DFT results

Task: estimate the rVV10 result for intermetallic TiAg2 (Cmmm) (keeping the TiRu2 lattice).
Answer: density of states within about 0.2 eV of the Fermi level 0.859 states/eV per atom, spin polarisation near the Fermi level 17.38 % and largest spin moment on one atom 0.910 μB

Task: estimate the DFT (LDA) result for SiGe4C (P3m1).
Answer: density of states within about 0.2 eV of the Fermi level 0.075 states/eV per atom